crystal & space group & system & theory & result \\
\hline
TiTaNbMo6 & P312, trigonal & (0001) biaxial strain, ε∥ = +1.5%, ε⊥ = 0 & DFT-r2SCAN & mean distance to the nearest neighbour 2.759 Å; shortest distance from Mo to its first shell of neighbours 2.743 Å; longest distance from Mo to its first shell of neighbours 2.806 Å \\
SrWO4 & P2/c & +3% uniaxial strain along [001], other dimensions held & DFT-PBEsol & mean distance to the nearest neighbour 1.953 Å; shortest distance from O to its first shell of neighbours 1.790 Å; longest distance from O to its first shell of neighbours 1.935 Å \\
ScRhCoSi2 & C2, monoclinic & +1% strain along [100], no Poisson relaxation & DFT-r2SCAN & mean distance to the nearest neighbour 2.400 Å; shortest distance from Si to its first shell of neighbours 2.225 Å; longest distance from Si to its first shell of neighbours 2.383 Å \\
TaNbAu8Ag2 & P4/mmm, tetragonal & +1.5% strain along [001], no Poisson relaxation & DFT-r2SCAN & mean distance to the nearest neighbour 2.898 Å; shortest distance from Ta to its first shell of neighbours 2.874 Å; longest distance from Ta to its first shell of neighbours 2.916 Å \\
Hg3Zn2S5 & R3m & +2% biaxial strain in the (11-20) plane, other dimensions held & DFT-HSE06 & mean distance to the nearest neighbour 2.478 Å; shortest distance from S to its first shell of neighbours 2.369 Å; longest distance from S to its first shell of neighbours 2.579 Å \\
NbCo4Pt & F-43m, cubic & (001) biaxial strain, ε∥ = +3%, ε⊥ = 0 & DFT-PBEsol & mean distance to the nearest neighbour 2.490 Å; shortest distance from Co to its first shell of neighbours 2.358 Å; longest distance from Co to its first shell of neighbours 2.418 Å \\
Mo2TaSe2Te4 & P3m1 & on the lattice of Mo2VSe2Te4 & r2SCAN+rVV10 & mean distance to the nearest neighbour 2.676 Å; mean distance from the Ta site to its 6 nearest neighbours 2.603 Å \\
BaMn2As2O & P4/mmm, tetragonal & uud state & DFT-PBEsol & mean distance to the nearest neighbour 2.399 Å \\
Sc4IrAu2Zn & R-3m, rhombohedral & at the lattice parameters of Sc4IrCu2Zn & DFT-r2SCAN & mean distance to the nearest neighbour 2.763 Å; mean distance from the Au site to its 14 nearest neighbours 3.011 Å \\
RuCoCuAl & P4mm, tetragonal & +4.5% shear deformation between [001] and [110] & DFT-PBEsol & mean distance to the nearest neighbour 2.422 Å; shortest distance from Cu to its first shell of neighbours 2.390 Å; longest distance from Cu to its first shell of neighbours 3.005 Å \\
rutile tin dioxide & P42/mnm, tetragonal & (100) biaxial strain, ε∥ = -2.25%, ε⊥ = 0 & DFT-HSE06 & mean distance to the nearest neighbour 2.029 Å; shortest distance from O to its first shell of neighbours 2.029 Å; longest distance from O to its first shell of neighbours 2.031 Å \\
φ-AgIn2 & I4/mcm & +1.5% uniaxial strain along [001], other dimensions held & DFT-r2SCAN & mean distance to the nearest neighbour 2.950 Å; longest distance from Ag to its first shell of neighbours 2.970 Å \\